Simulation summary

## ordered Cd0.5Zn0.5S0.75Se0.25 in P3m1, trigonal, neutral Cd-on-Zn antisite defect (site 3 of 4), supercell size: 48 atoms, reference: pure elements
SevenNet-0 (machine-learned potential) results
E_f: 0.20 eV

## AuIn4 in C2/m, (100) surface, 12.1 Å film
PBEsol results
work function: 4.12 eV

## CsBiMo2O8 (cesium bismuth molybdate) in P-3m1, trigonal
LDA results
volume per atom: 20.0 Å³/atom

## AlRhTa2O8 (aluminum rhodium tantalum oxide) in Imm2, orthorhombic
MACE-MPA-0 (machine-learned potential) results
bulk modulus B0: 196 GPa

## osbornite (titanium nitride), (001) surface, 10.4 Å slab
MEAM (force field) results
surface energy σ: 1.30 J m⁻²

## InLiO (indium lithium oxide) in P4/mmm, tetragonal, neutral O vacancy, biaxial ε∥ = -1.5%, (001) plane in the ordered lattice's basis, cell size 24 atoms, μi at pure-element values
BLYP results
remark: doubtful: it includes the strain energy of another functional's geometry
E_f: 1.78 eV

## ordered W0.5Mo0.5S0.75Se1.25 in P3m1, trigonal, neutral Se vacancy (site 1 of 5), 36-atom simulation cell
HSE03 results
calculated largest energy gap near the Fermi level: 0.394 eV
calculated electronic gap between occupied and empty levels: 0.294 eV

## VNbO4 in Imm2
r2SCAN+rVV10 results
maximum local spin moment: 1.726 μ_B

## Si2N2O (disilicon dinitride oxide), slab cut parallel to the (110) plane, ~9 Å thick
PBEsol results
ionization potential (IP): 6.74 eV

## NaAgBi2O6 (sodium silver bismuth oxide) in R3, rhombohedral
PW91 results
remark: doubtful: the cell and its end members may not have kept one structure
ΔE_mix vs. R-3 AgBiO3 and R-3 NaBiO3: -3.015 meV per atom

## ordered GaTe0.5Se0.5 in P3m1, trigonal, 2D form, 2L
PBE+D3(BJ) results
me*: 0.15 m0

## ordered In0.75Ga0.25Sb0.25P0.75 in Amm2, orthorhombic
PBEsol results
ρ: 5.003 g/cm^3
mean nearest-neighbour (NN) spacing: 2.486 angstrom
cell length a: 4.203 angstrom
lattice constant b: 8.368 angstrom
c-axis length: 11.87 angstrom
mean bond length at the Sb site for 4-fold coordination: 2.681 angstrom

## Cd2 Hg1 Se1 Te2 in P3m1, trigonal
PBEsol results
bulk modulus B0: 45 GPa

## ordered TiVGe0.5Si3.5 in C2, monoclinic, Cu-on-Si substitution (next to 5 Si, 3 Ti and 2 V), dopant: Cu, 7.14%
PBE results
density of states within about 0.4 eV of the Fermi energy: 0.421 states/eV per atom

## phenacite-type germanium nitride, (0001) surface, 6.2 Å slab
PBE+D3(BJ) results
ionization potential (IP): 6.18 eV

## ordered Sc0.5Al0.5N in Pmmn, orthorhombic, (010) surface, 4.4 Å slab
r2SCAN results
E_vac − E_CBM: 2.03 eV

## Nb2S5 in C2, (100) surface, 15.6 Å film
PBE results
ionization potential (IP): 6.33 eV

## ordered Mg0.5Zn0.5Cl2 in C2/m, monoclinic, 2D form, 1 ML
PBEsol+D3 results
ionization potential (IP): 8.06 eV

## Al2 Ga2 N1 P3 in Pm, monoclinic, S-on-P substitution (site 1 of 3), dopant: S, 8.33%
PBE results
cell length a: 6.415 angstrom
lattice constant b: 3.753 angstrom
c-axis length: 6.441 angstrom
mean dopant-site bond length (CN = 4): 2.410 angstrom
ΔV_atom/V_atom: 0.039 %

## GaAlN2 in R3m, (11-20) surface, 7.8 Å film
r2SCAN results
ionization potential (IP): 5.76 eV

## ordered In0.5Al0.5Sb in P3m1, trigonal, neutral Al vacancy, 36-atom simulation cell
PBEsol results
avg. 1NN radial relaxation around the defect (+ outward, − inward): -0.377 angstrom
largest displacement magnitude among host-lattice atoms: 1.131 angstrom

## ordered WSe0.25Te1.75 in Pm, monoclinic, Mo-on-W substitution (site 1 of 4), substitution level 1/8
PET-OMat-S (machine-learned potential) results
remark: doubtful: it includes the strain energy of another functional's geometry
substitution energy: -0.55 eV

## TiVO4 (titanium vanadium oxide) in Cmmm, orthorhombic, (100) surface, 12.8 Å slab
LDA results
work function: 5.91 eV

## C49 titanium disilicide in Cmcm, orthorhombic, (100) surface, 7.0 Å slab
PET-OMat-S (machine-learned potential) results
surface energy σ: 1.93 J m⁻²